DFT results

Ga2Mn2Si, film, in (0001) orientation,, about 10 Å thick (on the ordered crystal's own axes), with Al for the outermost Ga
functional: DFT (LDA)
magnetic moment: 0.74 μ_B/atom

PtS2Se2Sn in C2/m, No. 12, 2D sheet, 2 layers
functional: r2SCAN+D3(BJ)
remark: doubtful
calculated minimum vertical band gap: 1.431 eV

Hg2MgTe3 in Cm, No. 8
functional: MS1
calculated maximum bandgap in the neighbourhood of the Fermi energy: 0.488 eV
calculated energy of the lowest unoccupied state relative to the highest occupied state: 0.488 eV

Mo2C in Pnnm, (010) surface, 13.0 Å film
functional: DFT-PBEsol
electronic density of states near the Fermi level (within about 0.2 eV): 0.645 states/eV per atom

Hg2MgSSe2 in P1, No. 1
functional: DFT (r2SCAN)
polycrystalline shear wave velocity: 1.556 km/s
Debye characteristic temperature from elastic data: 173.6 K

BiCaPd(100) slab in Pnma, No. 62, 11.1 Å film
functional: DFT (r2SCAN)
average nearest-neighbor distance: 2.836 Å
z_max − z_min of the slab's atomic positions: 11.16 Å
minimum distance between any two atoms: 2.719 Å

Ge2Hf3Ni4Si2 in C2/m, No. 12, Ga incorporated on the Si sublattice, 1 in 6
functional: DFT-PBEsol
electronic density of states near the Fermi level (within about 0.4 eV): 0.391 states/eV per atom

CsTeTl(11-20) slab in P3m1, No. 156, 14.9 Å film
functional: HISS+SOC
electron affinity: 1.90 eV

CdSSeZn(100) slab in Pmn21, No. 31, 8.1 Å film
functional: DFT (r2SCAN)
E_vac − E_VBM: 6.23 eV

Cu2Sc3Zn in P4/mmm, No. 123
functional: PET-OMat-S (machine-learned potential)
ΔEf: -0.31 eV atom⁻¹

HfO8W2 in P-3m1, No. 164, 2D sheet, 3 layers
functional: rev-vdW-DF2
electron affinity: 5.44 eV

LaMg2Zn2(100) slab in I4/mmm, No. 139, 8.6 Å film
functional: DFT-PBEsol
surface energy σ: 0.98 J m⁻²